Computed values

At the DFT-r2SCAN level, Be3Ni6Si2 (R-3m, #166) shows an atomic volume of 9.7 Å³ per atom.

According to DFT-HSE06, MgMn2As2 (P-3m1) has a theoretical direct band gap of 1.83 eV.